Simulation summary

* Nd-doped monoclinic Hf0.5Zr0.5O2 (P21/c) with Nd on 18.8% of cation sites and charge-compensating vacancies on 4.69% of O sites, zero pressure, one Hf13Zr13Nd6O61 SQS: LDA (remark: not checked against measurements; a more distorted form of the stress-free monoclinic phase is lower; 4f levels left out) computed band gap E_g (counting any defect levels) 3.68 eV
* triclinic tungsten trioxide: r2SCAN+rVV10//rev-vdW-DF2 (remark: has imaginary modes; on a k-mesh that can miss the band edges) computed band gap E_g 2.09 eV [measured: band gap 2.6 eV (δ (triclinic), before transition to ε phase near -40 C)]
* wurtzite AlN with Sc on 50% of the cation sites, (0001) film at -2% biaxial strain, one quasi-random Al24Sc24N48 cell, lowest unconstrained path found for polarization reversal in 48 formula units: HSE06 on r2SCAN+rVV10 geometries computed band gap E_g (at the transition state) 3.72 eV
* monoclinic (P21/c) Hf0.5Zr0.5O2, clamped to the polar phase's (011) plane at -1% biaxial strain, in its own lowest orientation, one quasi-random Hf16Zr16O64 cell: LDA (remark: not checked against measurements) computed band gap E_g 3.96 eV
* polar orthorhombic (Pca21) HfO2 with Ti on 6.25% of the cation sites, (111) film at +2% biaxial strain, one quasi-random Hf30Ti2O64 cell, uniform polarization reversal with the polar and spacer layers swapping roles: HSE06 on r2SCAN+rVV10 geometries computed band gap E_g (at the transition state) 5.10 eV
* the 180° domain wall on (11-20) in wurtzite GaN, the armchair inversion boundary, at +5% biaxial strain across the polar axis: HSE06 on r2SCAN+rVV10 geometries (remark: not checked against measurements; small changes of the gap are unreliable) computed band gap E_g (of a single domain, on the supercell's k-mesh) 2.51 eV, computed band gap E_g (with the walls, on the supercell's k-mesh) 2.48 eV, valence band maximum relative to that of a single domain 0.03 eV, CBM shift with respect to the single domain 0.00 eV
* (Ga, V) co-doped monoclinic Hf0.5Zr0.5O2 (P21/c) with 9.38% Ga and 9.38% V on the cation sites, zero pressure, one Hf13Zr13Ga3V3O64 SQS: HSE (remark: not checked against measurements) computed band gap E_g (counting any defect levels) 3.69 eV
* anatase TiO2, (112) film at +2% biaxial strain, space group C2/c: G0W0@PBEsol on r2SCAN+rVV10 geometries (remark: not checked against measurements) computed band gap E_g 3.84 eV
* antipolar orthorhombic (Pbca) HfO2 with Y on 6.25% of cation sites, compensating vacancies on 1.56% and uncompensated vacancies on 3.12% of O sites, zero pressure, one Hf30Y2O61 SQS: LDA (remark: not checked against measurements) computed band gap E_g (counting any defect levels) 1.12 eV
* Mg-doped monoclinic Hf0.5Zr0.5O2 (P21/c) with Mg on 3.12% of cation sites and charge-compensating vacancies on 1.56% of O sites, zero pressure, one Zr16Hf15MgO63 SQS: GGA-PBEsol (remark: not checked against measurements) computed band gap E_g (counting any defect levels) 3.74 eV
* Pca2₁ Hf0.25Zr0.75O2 with an uncompensated oxygen-vacancy concentration of 3.12% of the O sublattice, zero pressure, one Zr24Hf8O62 SQS: HSE06 on r2SCAN+rVV10 geometries (remark: not checked against measurements) computed band gap E_g (counting any defect levels) 2.20 eV
* polar orthorhombic (Pca2_1) ZrO2, Ce on 6.25% of cation sites, dopants filling adjacent cation planes in turn, planes normal to the polar phase's c axis, no external stress, supercell composition Zr30Ce2O64: r2SCAN+rVV10 (remark: not checked against measurements) computed band gap E_g (counting any defect levels) 2.39 eV
* monoclinic (P21/c) Hf0.5Zr0.5O2 with Gd on 12.5% of the cation sites and Nb on 12.5% of the cation sites, stress-free, one quasi-random Hf12Zr12Gd4Nb4O64 cell: HSE06 on r2SCAN+rVV10 geometries (remark: not checked against measurements; 4f levels left out) computed band gap E_g (counting any defect levels) 4.39 eV
* Al-doped tetragonal (P42/nmc) HfO2 with Al on 6.25% of cation sites and compensating vacancies on 1.56% of O sites, epitaxial constraint: polar phase (111), biaxial strain +3%, orientation of lowest energy for this phase, 1 SQS, Hf30Al2O63: HSE06 on r2SCAN+rVV10 geometries (remark: not checked against measurements; the tetragonal cell is distorted, and is tetragonal only on average) computed band gap E_g (counting any defect levels) 5.96 eV
* ZrO2 in the monoclinic P21/c phase with cation-site fractions of 12.5% Al and 6.25% Si and a compensating O-site vacancy fraction of 3.12%, zero pressure, one Zr26Al4Si2O62 SQS: r2SCAN+rVV10 (remark: not checked against measurements) computed band gap E_g (counting any defect levels) 4.12 eV
* planar-constrained hexagonal h-AlN with 33.3% of the cations replaced by Nd, zero pressure, one Al32Nd16N48 SQS: GGA-PBEsol (remark: the same calculation in HSE06 missed its lab check; 4f levels left out) computed band gap E_g (counting any defect levels) 1.28 eV
* 3-layer stack of WSi2N4 in AbBcBbA BaAcAaB AbBcBbA stacking, registry given bottom first, anions in caps: optB86b-vdW (remark: not checked against measurements) computed band gap E_g 2.01 eV
* 4-layer stack of InSe in AbbA BccB CbbC BaaB stacking, registry given bottom first, anions in caps: optB86b-vdW (remark: not checked against measurements) computed band gap E_g 0.69 eV
* rutile TiO2 with 2 Al for Ti and 1 O vacancy in 8 formula units, lowest arrangement found, (110) film strained 50% of the way to the lattice of IrO2, space group Cm: DD-PBE0 on r2SCAN+rVV10 geometries (remark: not checked against measurements) computed band gap E_g 3.79 eV
* tetragonal (P42/nmc) HfO2 with Y on 3.12% of the cation sites and F on 1.56% of the anion sites, stress-free, one quasi-random Hf31YO63F cell: HSE06 on r2SCAN+rVV10 geometries (remark: not checked against measurements) computed band gap E_g (counting any defect levels) 6.32 eV
* anatase TiO2 with 1 Sn for Ti in 8 formula units, (101) film at -2% biaxial strain, space group Cm: HSE06 on r2SCAN+rVV10 geometries (remark: not checked against measurements) computed band gap E_g 3.77 eV
* wurtzite Ga0.75Sc0.25N with 4.17% Lu on the cation sublattice, zero pressure, one Ga34Sc12Lu2N48 SQS: GGA-PBEsol (remark: the same calculation in HSE06 missed its lab check) computed band gap E_g (counting any defect levels) 2.38 eV
* Sr-doped tetragonal (P42/nmc) HfO2 with Sr on 3.12% of cation sites and compensating vacancies on 1.56% of O sites, epitaxial constraint: polar phase (111), biaxial strain +3%, orientation of lowest energy for this phase, 1 SQS, Hf31SrO63: LDA (remark: not checked against measurements; the tetragonal cell is distorted, and is tetragonal only on average) computed band gap E_g (counting any defect levels) 4.06 eV
* polar o-Hf0.5Zr0.5O2 with 6.25% of the cations replaced by Ni and 3.12% of the O sites left vacant as compensation, zero pressure, one Hf15Zr15Ni2O62 SQS: r2SCAN+rVV10 (remark: not checked against measurements) computed band gap E_g (counting any defect levels) 2.46 eV